DFT results

Compound & System & Method & Result \\
\hline
first intermediate in the aqueous cleavage of the Si-O bond of SiH(OSiH3)2-OSiH3 (a cluster model of hydrogen silsesquioxane) by HF2⁻ & 3 further explicit waters, etchant at 1 mol/L, associative path; at this point: adduct & ωB97M-V/SMD//B3LYP-D4 & Wiberg bond order between the central Si and the leaving O 0.55; charge of the central Si in Knizia's intrinsic atomic orbital scheme 1.63 e; IAO charge on the leaving O -1.01 e; bond order (Wiberg) of the new Si–F linkage 0.41 \\
third transition structure of water cleaving the Si-O bond of Si(OH)F$_2$-OSiH$_3$ (SiO$_2$ cluster model) in aqueous solution & 1 further explicit water, in pure water, associative path; at this point: H transfer & ωB97M-V/SMD//B3LYP-D4 & Wiberg bond order between the central Si and the leaving O 0.54; charge of the central Si in Knizia's intrinsic atomic orbital scheme 1.96 e; IAO charge on the leaving O -0.91 e \\
third transition state for Si–O bond cleavage in Si(OH)F$_2$-OSiH$_3$ (SiO$_2$ cluster model) by H$_3$PO$_4$ in water & 1 further explicit water, etchant at 1 mol/L, associative path; at this point: Si-O breaks & ωB97M-V/SMD//B3LYP-D4 & Wiberg bond order between the central Si and the leaving O 0.23; charge of the central Si in Knizia's intrinsic atomic orbital scheme 2.03 e; IAO charge on the leaving O -0.86 e \\
the second transition state in the aqueous cleavage of the Si-O bond of Si(OH)2-O in the ring Si(OH)2O(SiH2O) (a cluster model of strained SiO2) by OH⁻ with N(CH3)4⁺ & 3 further explicit waters, etchant at 1 mol/L, its parts already together, associative path; at this point: Si-O breaks & ωB97M-V/SMD//B3LYP-D4 & Wiberg bond order between the central Si and the leaving O 0.31; charge of the central Si in Knizia's intrinsic atomic orbital scheme 1.85 e; IAO charge on the leaving O -1.06 e \\
first intermediate in the aqueous cleavage of the Si-O bond of Si(NH2)(OH)2-OSiH3 (a cluster model of silicon oxynitride) by HF with HCl & 3 further explicit waters, etchant at 1 mol/L, its parts already together, associative path; at this point: adduct & ωB97M-V/SMD//B3LYP-D4 & Wiberg bond order between the central Si and the leaving O 0.69; charge of the central Si in Knizia's intrinsic atomic orbital scheme 1.91 e; IAO charge on the leaving O -1.03 e; bond order (Wiberg) of the new Si–F linkage 0.51 \\
intermediate in the aqueous cleavage of the Si-O bond of Si(CH3)2(OH)-OSi(OH)3 (a cluster model of a low-k organosilicate) by water (helped by NH3) & 3 further explicit waters, etchant at 1 mol/L, associative path; at this point: adduct & ωB97M-V/SMD//B3LYP-D4 & Wiberg bond order between the central Si and the leaving O 0.66; charge of the central Si in Knizia's intrinsic atomic orbital scheme 1.66 e; IAO charge on the leaving O -1.01 e \\
the fourth transition state in the aqueous cleavage of the Si-O bond of SiF3-OAl(OH)2(H2O) (a cluster model of a silicate of Al) by HF & 3 further explicit waters, etchant at 1 mol/L, associative path; at this point: H transfer & ωB97M-V/SMD//B3LYP-D4 & Wiberg bond order between the central Si and the leaving O 0.43; charge of the central Si in Knizia's intrinsic atomic orbital scheme 1.98 e; IAO charge on the leaving O -0.85 e \\
first intermediate in the aqueous cleavage of the Si-O bond of Si(OH)F2-OH by H2PO4⁻ & 3 further explicit waters, etchant at 1 mol/L, associative path; at this point: adduct & ωB97M-V/SMD//B3LYP-D4 & Wiberg bond order between the central Si and the leaving O 0.67; charge of the central Si in Knizia's intrinsic atomic orbital scheme 1.96 e; IAO charge on the leaving O -0.88 e \\
second transition state in the aqueous cleavage of the Si-O bond of Si(OH)3-OB(OH)2 (a cluster model of borosilicate glass) by F⁻ with NH4⁺ & 3 further explicit waters, etchant at 1 mol/L, its parts already together, associative path; at this point: Si-O breaks & ωB97M-V/SMD//B3LYP-D4 & Wiberg bond order between the central Si and the leaving O 0.22; charge of the central Si in Knizia's intrinsic atomic orbital scheme 1.94 e; IAO charge on the leaving O -0.87 e \\
the third transition state in the aqueous cleavage of the Si-O bond of Si(OSiH3)(OH)F-OSiH3 (a cluster model of SiO2) by H3PO4 with H3O⁺ & 3 further explicit waters, etchant at 1 mol/L, its parts already together, associative path; at this point: Si-O breaks & ωB97M-V/SMD//B3LYP-D4 & Wiberg bond order between the central Si and the leaving O 0.19; charge of the central Si in Knizia's intrinsic atomic orbital scheme 1.97 e; IAO charge on the leaving O -0.86 e \\
the first intermediate in the aqueous cleavage of the Si-O bond of SiF3-OGa(OH)2(H2O) (a cluster model of a silicate of Ga) by HF with H3O⁺ & 3 further explicit waters, etchant at 1 mol/L, its parts already together, associative path; at this point: adduct & ωB97M-V/SMD//B3LYP-D4 & Wiberg bond order between the central Si and the leaving O 0.80; charge of the central Si in Knizia's intrinsic atomic orbital scheme 2.02 e; IAO charge on the leaving O -1.03 e \\
the first transition state in the aqueous cleavage of the Si-O bond of Si(CH2Cl)(CH3)2-OSiH3 (a cluster model of a silylated oxide or low-k film) by OH⁻ & 3 further explicit waters, etchant at 1 mol/L, associative path; at this point: Si-O forms & ωB97M-V/SMD//B3LYP-D4 & Wiberg bond order between the central Si and the leaving O 0.62; charge of the central Si in Knizia's intrinsic atomic orbital scheme 1.53 e; IAO charge on the leaving O -1.02 e; Wiberg bond index of the forming Si–O bond 0.15 \\
third intermediate, aqueous hydrolysis of Si-O in SiF$_3$-OSi(OH)$_3$ (cluster model of SiO$_2$) & 1 further explicit water, in pure water, associative path; at this point: adduct & ωB97M-V/SMD//B3LYP-D4 & Wiberg bond order between the central Si and the leaving O 0.39; charge of the central Si in Knizia's intrinsic atomic orbital scheme 2.04 e; IAO charge on the leaving O -0.86 e \\
second intermediate in the aqueous cleavage of the Si-O bond of Si(OSiH$_3$)(OH)$_2$-OH (a cluster model of SiO$_2$) by HF$_2$⁻ with NH$_4$⁺ & 3 further explicit waters, etchant at 1 mol/L, its parts already together, associative path; at this point: adduct & ωB97M-V/SMD//B3LYP-D4 & Wiberg bond order between the central Si and the leaving O 0.73; charge of the central Si in Knizia's intrinsic atomic orbital scheme 1.92 e; IAO charge on the leaving O -0.92 e; bond order (Wiberg) of the new Si–F linkage 0.50 \\
the third transition state in the aqueous cleavage of the Si-O bond of Si(OH)3-OSi(OH)2F (a cluster model of SiO2) by HF with H3O⁺ & 3 further explicit waters, etchant at 1 mol/L, its parts already together, associative path; at this point: Si-O breaks and H transfer & ωB97M-V/SMD//B3LYP-D4 & Wiberg bond order between the central Si and the leaving O 0.33; charge of the central Si in Knizia's intrinsic atomic orbital scheme 1.96 e; IAO charge on the leaving O -0.86 e \\
the third transition state in the aqueous cleavage of the Si-N bond of Si(NH2)2(OH)-NHSiH3 (a cluster model of silicon nitride) by HF with acetic acid & 3 further explicit waters, etchant at 1 mol/L, its parts already together, associative path; at this point: Si-O forms & ωB97M-V/SMD//B3LYP-D4 & Wiberg bond index of the forming Si–O bond 0.11 \\
the transition state in the aqueous cleavage of the Si-O bond of Si(C2H5)(CH3)2-OSiH3 (a cluster model of a silylated oxide or low-k film) by water & 3 further explicit waters, in pure water, direct path with no adduct; at this point: Si-O forms and Si-O breaks & ωB97M-V/SMD//B3LYP-D4 & Wiberg bond order between the central Si and the leaving O 0.09; charge of the central Si in Knizia's intrinsic atomic orbital scheme 1.53 e; IAO charge on the leaving O -1.11 e; Wiberg bond index of the forming Si–O bond 0.51 \\
first saddle point on the reaction path for Si–O bond rupture by H$_3$PO$_4$ in water-solvated Si(OH)$_2$F-OSi(OH)$_3$ (cluster model for SiO$_2$) & 1 further explicit water, etchant at 1 mol/L, associative path; at this point: Si-O forms & ωB97M-V/SMD//B3LYP-D4 & Wiberg bond order between the central Si and the leaving O 0.68; charge of the central Si in Knizia's intrinsic atomic orbital scheme 1.96 e; IAO charge on the leaving O -1.02 e; Wiberg bond index of the forming Si–O bond 0.29 \\
intermediate in the aqueous cleavage of the Si-O bond of Si(CH3)(OH)2-OSiH3 (a cluster model of a low-k organosilicate) by HF & no further explicit waters, etchant at 1 mol/L, associative path; at this point: adduct & ωB97M-V/SMD//B3LYP-D4 & Wiberg bond order between the central Si and the leaving O 0.58; charge of the central Si in Knizia's intrinsic atomic orbital scheme 1.86 e; IAO charge on the leaving O -1.05 e; bond order (Wiberg) of the new Si–F linkage 0.49 \\
fifth transition state in the aqueous cleavage of the Si-O bond of Si(NH2)2(OH)-OSiH3 (a cluster model of silicon oxynitride) by water (helped by NH3) & 3 further explicit waters, etchant at 1 mol/L, associative path; at this point: Si-O forms & ωB97M-V/SMD//B3LYP-D4 & Wiberg bond order between the central Si and the leaving O 0.65; charge of the central Si in Knizia's intrinsic atomic orbital scheme 1.83 e; IAO charge on the leaving O -1.02 e; Wiberg bond index of the forming Si–O bond 0.11 \\
second intermediate in the aqueous cleavage of the Si-O bond of Si(OSiH3)(OH)F-OSiH3 (a cluster model of SiO2) by F⁻ with NH4⁺ & 3 further explicit waters, etchant at 1 mol/L, its parts already together, associative path; at this point: adduct & ωB97M-V/SMD//B3LYP-D4 & Wiberg bond order between the central Si and the leaving O 0.36; charge of the central Si in Knizia's intrinsic atomic orbital scheme 1.97 e; IAO charge on the leaving O -0.85 e \\
third intermediate in the aqueous cleavage of the Si-O bond of SiF3-OTi(OH)3 (a cluster model of a silicate of Ti) by HF & 3 further explicit waters, etchant at 1 mol/L, associative path; at this point: adduct & ωB97M-V/SMD//B3LYP-D4 & Wiberg bond order between the central Si and the leaving O 0.47; charge of the central Si in Knizia's intrinsic atomic orbital scheme 1.99 e; IAO charge on the leaving O -0.80 e \\
second transition state for aqueous H$_2$O$_2$ (O-O bond retained) cleaving the Si-O bond of the SiO$_2$ model cluster SiF$_3$-OSi(OH)$_3$ & 3 further explicit waters, etchant at 1 mol/L, associative path; at this point: Si-O forms & ωB97M-V/SMD//B3LYP-D4 & Wiberg bond order between the central Si and the leaving O 0.60; charge of the central Si in Knizia's intrinsic atomic orbital scheme 1.99 e; IAO charge on the leaving O -1.02 e; Wiberg bond index of the forming Si–O bond 0.12 \\
intermediate state in Si-O bond cleavage by HF(aq) in SiO$_2$ modeled as the cluster Si(OH)F$_2$-OSiH$_3$ & 4 further explicit waters, etchant at 1 mol/L, associative path; at this point: adduct & ωB97M-V/SMD//B3LYP-D4 & Wiberg bond order between the central Si and the leaving O 0.66; charge of the central Si in Knizia's intrinsic atomic orbital scheme 2.00 e; IAO charge on the leaving O -1.01 e \\
intermediate in the aqueous cleavage of the Si-O bond of Si(OH)3-OAs(OH)2 (a cluster model of arsenic-doped oxide) by H3PO4 with H3O⁺ & 3 further explicit waters, etchant at 1 mol/L, its parts already together, associative path; at this point: adduct & ωB97M-V/SMD//B3LYP-D4 & Wiberg bond order between the central Si and the leaving O 0.71; charge of the central Si in Knizia's intrinsic atomic orbital scheme 1.88 e; IAO charge on the leaving O -0.96 e \\
the second transition state in the aqueous cleavage of the Si-O bond of SiH2(GeH3)-OH (a cluster model of SiGe) by HF2⁻ & 3 further explicit waters, etchant at 1 mol/L, associative path; at this point: 2 H transfers & ωB97M-V/SMD//B3LYP-D4 & Wiberg bond order between the central Si and the leaving O 0.44; charge of the central Si in Knizia's intrinsic atomic orbital scheme 0.95 e; IAO charge on the leaving O -0.83 e \\
first saddle point along the reaction coordinate for Si–O cleavage by HF$_2$⁻ in water (SiO$_2$ modeled as a Si(OH)$_2$F-OSiH$_3$ cluster) & 1 further explicit water, etchant at 1 mol/L, associative path; at this point: Si-F forms & ωB97M-V/SMD//B3LYP-D4 & Wiberg bond order between the central Si and the leaving O 0.70; charge of the central Si in Knizia's intrinsic atomic orbital scheme 1.96 e; IAO charge on the leaving O -1.02 e; Wiberg bond index of the forming Si–F bond 0.21 \\
second intermediate in the aqueous cleavage of the Si-O bond of SiF3-OAl(OH)3⁻ (a cluster model of a silicate of Al) by water & 3 further explicit waters, in pure water, associative path; at this point: adduct & ωB97M-V/SMD//B3LYP-D4 & Wiberg bond order between the central Si and the leaving O 0.77; charge of the central Si in Knizia's intrinsic atomic orbital scheme 1.98 e; IAO charge on the leaving O -1.08 e \\
the third transition state in the aqueous cleavage of the Si-O bond of Si(OSiH3)(OH)2-OSiH3 (a cluster model of SiO2) by acid hydrolysis with H3O⁺ & 4 further explicit waters, etchant at 1 mol/L, associative path; at this point: Si-O breaks and 2 H transfers & ωB97M-V/SMD//B3LYP-D4 & Wiberg bond order between the central Si and the leaving O 0.36; charge of the central Si in Knizia's intrinsic atomic orbital scheme 1.89 e; IAO charge on the leaving O -0.84 e \\
intermediate in the aqueous cleavage of the Si-O bond of Si(OH)3-OH by OH⁻ & 1 further explicit water, etchant at 1 mol/L, associative path; at this point: adduct & ωB97M-V/SMD//B3LYP-D4 & Wiberg bond order between the central Si and the leaving O 0.53; charge of the central Si in Knizia's intrinsic atomic orbital scheme 1.86 e; IAO charge on the leaving O -0.92 e \\
sixth transition state in the aqueous cleavage of the Si-O bond of Si(NH2)2(OH)-OSiH3 (a cluster model of silicon oxynitride) by HF with HCl & 3 further explicit waters, etchant at 1 mol/L, its parts already together, associative path; at this point: H transfer & ωB97M-V/SMD//B3LYP-D4 & Wiberg bond order between the central Si and the leaving O 0.43; charge of the central Si in Knizia's intrinsic atomic orbital scheme 1.83 e; IAO charge on the leaving O -0.91 e \\
third transition state in the aqueous cleavage of the Si-O bond of SiF3-OH by H2PO4⁻ & 3 further explicit waters, etchant at 1 mol/L, associative path; at this point: Si-O breaks & ωB97M-V/SMD//B3LYP-D4 & Wiberg bond order between the central Si and the leaving O 0.09; charge of the central Si in Knizia's intrinsic atomic orbital scheme 2.11 e; IAO charge on the leaving O -0.81 e \\